Q: What does LAK give for BaPdSb2 (Cmcm) (r2SCAN structure, axes a < c < b) (remark: without dispersion, so weakly bound layers or chains may lie too far apart)?
A: The ρ₀λ product along a (constant mean free path approximation) is 25.6 ×10⁻¹⁶ Ω m², the ρλ along the b axis at constant λ is 72.4 ×10⁻¹⁶ Ω m², the resistivity–mean free path product for transport along c, constant-λ approximation is 19.5 ×10⁻¹⁶ Ω m² and the ρ·λ (constant-MFP model, with ρ taken as 3/Tr σ) is 28.8 ×10⁻¹⁶ Ω m².

Q: What does GGA-PBEsol give for NiTe (R-3m) (r2SCAN structure) (remark: without dispersion, so weakly bound layers or chains may lie too far apart)?
A: The ρ₀λ product along a (constant mean free path approximation) is 10.4 ×10⁻¹⁶ Ω m², the resistivity–mean free path product for transport along c, constant-λ approximation is 14.7 ×10⁻¹⁶ Ω m² and the ρ·λ (constant-MFP model, with ρ taken as 3/Tr σ) is 11.5 ×10⁻¹⁶ Ω m².

Task: estimate the HSE result for YNiAl3 (Pnma) (r2SCAN structure, axes b < a < c).
Answer: ρ₀λ product along a (constant mean free path approximation) 31.4 ×10⁻¹⁶ Ω m², ρλ along the b axis at constant λ 9.90 ×10⁻¹⁶ Ω m², resistivity–mean free path product for transport along c, constant-λ approximation 43.9 ×10⁻¹⁶ Ω m² and ρ·λ (constant-MFP model, with ρ taken as 3/Tr σ) 19.3 ×10⁻¹⁶ Ω m²

Q: What does LAK give for SnNbS2 (P63/mmc) (r2SCAN structure)?
A: The ρ₀λ product along a (constant mean free path approximation) is 16.3 ×10⁻¹⁶ Ω m², the resistivity–mean free path product for transport along c, constant-λ approximation is 74.6 ×10⁻¹⁶ Ω m² and the ρ·λ (constant-MFP model, with ρ taken as 3/Tr σ) is 22.0 ×10⁻¹⁶ Ω m².

Q: What does LAK give for NaCl-type ZrAs (geometry optimized at the r²SCAN level) (remark: the lattice has imaginary phonons at 295 K in one or more functionals)?
A: The ρ₀λ product (constant mean free path approximation) is 10.3 ×10⁻¹⁶ Ω m².

Task: estimate the LAK result for SrAu5 (P6/mmm) (remark: not checked against measurements).
Answer: ρ₀λ product along a (constant mean free path approximation) 16.4 ×10⁻¹⁶ Ω m², resistivity–mean free path product for transport along c, constant-λ approximation 8.38 ×10⁻¹⁶ Ω m² and directionally averaged resistivity–mean free path product, constant-λ approximation 12.4 ×10⁻¹⁶ Ω m²

Q: What does LAK give for La1 Rh3 Si2 (P6/mmm, no. 191) (remark: not checked against measurements; the lattice has imaginary phonons at 295 K in one or more functionals)?
A: The ρ₀λ product along a (constant mean free path approximation) is 41.8 ×10⁻¹⁶ Ω m², the resistivity–mean free path product for transport along c, constant-λ approximation is 8.47 ×10⁻¹⁶ Ω m² and the directionally averaged resistivity–mean free path product, constant-λ approximation is 18.1 ×10⁻¹⁶ Ω m².

Q: What does GGA-PBEsol give for D022 VNi3 (I4/mmm) (remark: not checked against measurements)?
A: The ρ₀λ product along a (constant mean free path approximation) is 11.8 ×10⁻¹⁶ Ω m², the resistivity–mean free path product for transport along c, constant-λ approximation is 11.4 ×10⁻¹⁶ Ω m² and the directionally averaged resistivity–mean free path product, constant-λ approximation is 11.7 ×10⁻¹⁶ Ω m².

Q: What does r²SCAN give for Li4 Sb4 Sr3 (Immm, no. 71) (relaxed using the r2SCAN functional, a the shortest axis and c the longest) (remark: without dispersion, so weakly bound layers or chains may lie too far apart; its Fermi surface is small, so slight doping could change this greatly)?
A: The ρ₀λ product along a (constant mean free path approximation) is 216 ×10⁻¹⁶ Ω m², the ρλ along the b axis at constant λ is 89.2 ×10⁻¹⁶ Ω m², the resistivity–mean free path product for transport along c, constant-λ approximation is 1080 ×10⁻¹⁶ Ω m² and the ρ·λ (constant-MFP model, with ρ taken as 3/Tr σ) is 179 ×10⁻¹⁶ Ω m².

Task: estimate the GGA-PBEsol result for Nb1 Rh1 (Pmma, no. 51) (r2SCAN-relaxed structure, b < c < a).
Answer: ρ₀λ product along a (constant mean free path approximation) 11.3 ×10⁻¹⁶ Ω m², ρλ along the b axis at constant λ 6.55 ×10⁻¹⁶ Ω m², resistivity–mean free path product for transport along c, constant-λ approximation 7.46 ×10⁻¹⁶ Ω m² and ρ·λ (constant-MFP model, with ρ taken as 3/Tr σ) 8.00 ×10⁻¹⁶ Ω m²

Q: What does GGA-PBEsol give for L10 CuAu (remark: not checked against measurements; the lattice has imaginary phonons at 295 K in one or more functionals)?
A: The ρ₀λ product along a (constant mean free path approximation) is 8.05 ×10⁻¹⁶ Ω m², the resistivity–mean free path product for transport along c, constant-λ approximation is 8.68 ×10⁻¹⁶ Ω m² and the directionally averaged resistivity–mean free path product, constant-λ approximation is 8.25 ×10⁻¹⁶ Ω m².

Task: estimate the LAK result for Rh2 Sb1 (Pnma, no. 62) (r2SCAN cell and atomic positions, with c > a > b).
Answer: ρ₀λ product along a (constant mean free path approximation) 27.0 ×10⁻¹⁶ Ω m², ρλ along the b axis at constant λ 20.4 ×10⁻¹⁶ Ω m², resistivity–mean free path product for transport along c, constant-λ approximation 17.8 ×10⁻¹⁶ Ω m² and ρ·λ (constant-MFP model, with ρ taken as 3/Tr σ) 21.1 ×10⁻¹⁶ Ω m²

Q: What does HSE give for La1 Pt2 Si2 (P4/nmm, no. 129) (geometry optimized at the r²SCAN level)?
A: The ρ₀λ product along a (constant mean free path approximation) is 10.1 ×10⁻¹⁶ Ω m², the resistivity–mean free path product for transport along c, constant-λ approximation is 38.2 ×10⁻¹⁶ Ω m² and the ρ·λ (constant-MFP model, with ρ taken as 3/Tr σ) is 13.3 ×10⁻¹⁶ Ω m².

Q: What does r²SCAN give for NbRu (P4/mmm) (r2SCAN structure) (remark: the lattice has imaginary phonons at 295 K in one or more functionals)?
A: The ρ₀λ product along a (constant mean free path approximation) is 5.85 ×10⁻¹⁶ Ω m², the resistivity–mean free path product for transport along c, constant-λ approximation is 4.67 ×10⁻¹⁶ Ω m² and the ρ·λ (constant-MFP model, with ρ taken as 3/Tr σ) is 5.40 ×10⁻¹⁶ Ω m².

Q: What does HSE give for P2 Rh2 Sr1 (I4/mmm, no. 139) (geometry optimized at the r²SCAN level)?
A: The ρ₀λ product along a (constant mean free path approximation) is 14.5 ×10⁻¹⁶ Ω m², the resistivity–mean free path product for transport along c, constant-λ approximation is 15.8 ×10⁻¹⁶ Ω m² and the ρ·λ (constant-MFP model, with ρ taken as 3/Tr σ) is 14.9 ×10⁻¹⁶ Ω m².

Q: What does LAK give for Cu1 Ni2 Ti1 (Pmmn, no. 59) (at the r2SCAN equilibrium geometry, lattice constants ordered a < c < b)?
A: The ρ₀λ product along a (constant mean free path approximation) is 9.09 ×10⁻¹⁶ Ω m², the ρλ along the b axis at constant λ is 10.3 ×10⁻¹⁶ Ω m², the resistivity–mean free path product for transport along c, constant-λ approximation is 22.0 ×10⁻¹⁶ Ω m² and the ρ·λ (constant-MFP model, with ρ taken as 3/Tr σ) is 11.9 ×10⁻¹⁶ Ω m².

Q: What does LAK give for LaNiSi (I41md) (r2SCAN structure)?
A: The ρ₀λ product along a (constant mean free path approximation) is 17.3 ×10⁻¹⁶ Ω m², the resistivity–mean free path product for transport along c, constant-λ approximation is 31.4 ×10⁻¹⁶ Ω m² and the ρ·λ (constant-MFP model, with ρ taken as 3/Tr σ) is 20.4 ×10⁻¹⁶ Ω m².

Task: estimate the r²SCAN result for Cd2 Ga2 Sr1 (I4/mmm, no. 139) (geometry optimized at the r²SCAN level).
Answer: ρ₀λ product along a (constant mean free path approximation) 17.5 ×10⁻¹⁶ Ω m², resistivity–mean free path product for transport along c, constant-λ approximation 11.3 ×10⁻¹⁶ Ω m² and ρ·λ (constant-MFP model, with ρ taken as 3/Tr σ) 14.8 ×10⁻¹⁶ Ω m²

Task: estimate the LAK result for Ir1 La1 Si3 (I4mm, no. 107) (geometry optimized at the r²SCAN level).
Answer: ρ₀λ product along a (constant mean free path approximation) 20.0 ×10⁻¹⁶ Ω m², resistivity–mean free path product for transport along c, constant-λ approximation 17.9 ×10⁻¹⁶ Ω m² and ρ·λ (constant-MFP model, with ρ taken as 3/Tr σ) 19.2 ×10⁻¹⁶ Ω m²

Task: estimate the r²SCAN result for α-ThSi2-type LaSi₂ (I4₁/amd, no. 141) (geometry optimized at the r²SCAN level).
Answer: ρ₀λ product along a (constant mean free path approximation) 13.9 ×10⁻¹⁶ Ω m², resistivity–mean free path product for transport along c, constant-λ approximation 15.3 ×10⁻¹⁶ Ω m² and ρ·λ (constant-MFP model, with ρ taken as 3/Tr σ) 14.3 ×10⁻¹⁶ Ω m²

Q: What does r²SCAN give for Cu3Au-type HfRh₃ (remark: not checked against measurements)?
A: The ρ₀λ product (constant mean free path approximation) is 7.42 ×10⁻¹⁶ Ω m².

Task: estimate the GGA-PBEsol result for Y3InC (Pm-3m) (r2SCAN structure) (remark: its Fermi surface is small, so slight doping could change this greatly).
Answer: ρ₀λ product (constant mean free path approximation) 291 ×10⁻¹⁶ Ω m²

Task: estimate the HSE result for Pt1 Sn1 Sr1 (Pnma, no. 62) (r2SCAN cell and atomic positions, with c > a > b).
Answer: ρ₀λ product along a (constant mean free path approximation) 32.0 ×10⁻¹⁶ Ω m², ρλ along the b axis at constant λ 20.2 ×10⁻¹⁶ Ω m², resistivity–mean free path product for transport along c, constant-λ approximation 22.5 ×10⁻¹⁶ Ω m² and ρ·λ (constant-MFP model, with ρ taken as 3/Tr σ) 24.0 ×10⁻¹⁶ Ω m²

Q: What does HSE give for Ti₂AlC MAX phase (remark: not checked against measurements)?
A: The ρ₀λ product along a (constant mean free path approximation) is 12.5 ×10⁻¹⁶ Ω m², the resistivity–mean free path product for transport along c, constant-λ approximation is 54.4 ×10⁻¹⁶ Ω m² and the directionally averaged resistivity–mean free path product, constant-λ approximation is 16.8 ×10⁻¹⁶ Ω m².

Task: estimate the r²SCAN + spin-orbit coupling result for Ni2 Si1 Ta3 (Fd3̄m, no. 227) (geometry optimized at the r²SCAN level).
Answer: ρ₀λ product (constant mean free path approximation) 39.1 ×10⁻¹⁶ Ω m²

Task: estimate the r²SCAN result for Ba5 Pb3 (I4/mcm, no. 140) (geometry optimized at the r²SCAN level) (remark: the structure isn't fully relaxed; its Fermi surface is small, so slight doping could change this greatly).
Answer: ρ₀λ product along a (constant mean free path approximation) 132 ×10⁻¹⁶ Ω m², resistivity–mean free path product for transport along c, constant-λ approximation 297 ×10⁻¹⁶ Ω m² and ρ·λ (constant-MFP model, with ρ taken as 3/Tr σ) 162 ×10⁻¹⁶ Ω m²

Task: estimate the HSE result for monoclinic MoTe₂ (r2SCAN cell and atomic positions, with c > a > b) (remark: without dispersion, so weakly bound layers or chains may lie too far apart; its Fermi surface is small, so slight doping could change this greatly).
Answer: ρ·λ (constant-MFP model, with ρ taken as 3/Tr σ) 204 ×10⁻¹⁶ Ω m²

Q: What does GGA-PBEsol give for Li2PtIn (F-43m) (remark: not checked against measurements)?
A: The ρ₀λ product (constant mean free path approximation) is 9.31 ×10⁻¹⁶ Ω m².

Q: What does r²SCAN + spin-orbit coupling give for Ge1 Rh1 Zr1 (Pnma, no. 62) (r2SCAN cell and atomic positions, with c > a > b)?
A: The ρ₀λ product along a (constant mean free path approximation) is 23.6 ×10⁻¹⁶ Ω m², the ρλ along the b axis at constant λ is 15.6 ×10⁻¹⁶ Ω m², the resistivity–mean free path product for transport along c, constant-λ approximation is 15.1 ×10⁻¹⁶ Ω m² and the ρ·λ (constant-MFP model, with ρ taken as 3/Tr σ) is 17.4 ×10⁻¹⁶ Ω m².

Task: estimate the r²SCAN + spin-orbit coupling result for Ni2TaAl (Fm-3m) (r2SCAN structure) (remark: the lattice has imaginary phonons at 295 K in one or more functionals).
Answer: ρ₀λ product (constant mean free path approximation) 12.0 ×10⁻¹⁶ Ω m²

Task: estimate the HSE result for D023 Al₃Zr (I4/mmm, no. 139) (Al3Zr-type structure) (remark: not checked against measurements).
Answer: ρ₀λ product along a (constant mean free path approximation) 16.3 ×10⁻¹⁶ Ω m², resistivity–mean free path product for transport along c, constant-λ approximation 31.2 ×10⁻¹⁶ Ω m² and directionally averaged resistivity–mean free path product, constant-λ approximation 19.4 ×10⁻¹⁶ Ω m²

Task: estimate the r²SCAN result for TiNiSi-type LaPtSn (Pnma) (r2SCAN structure, axes b < a < c).
Answer: ρ₀λ product along a (constant mean free path approximation) 28.9 ×10⁻¹⁶ Ω m², ρλ along the b axis at constant λ 13.2 ×10⁻¹⁶ Ω m², resistivity–mean free path product for transport along c, constant-λ approximation 28.3 ×10⁻¹⁶ Ω m² and ρ·λ (constant-MFP model, with ρ taken as 3/Tr σ) 20.6 ×10⁻¹⁶ Ω m²